[r2SCAN+D3(BJ)] VTiHfSe6 in Cm, 2D sheet, 1-layer slab: magnetic moment = 0.15 μB per atom
[r2SCAN] scheelite-type lutetium orthovanadate, Ge on the O site, 1 in every 16 substituted: total magnetization of the cell = 2 μB
[HISS] SnCd2GeAs4(100) in I-42m, t_film = 14.7 Å (remark: doubtful: it includes the strain energy of another functional's geometry): surface energy γ = 0.74 J m-2
[r2SCAN+rVV10] IrAsTe in P213, neutral As vacancy, 48-atom cell, μi = μi(pure element) (remark: doubtful: it includes the strain energy of another functional's geometry): defect formation enthalpy ΔHf = 4.18 eV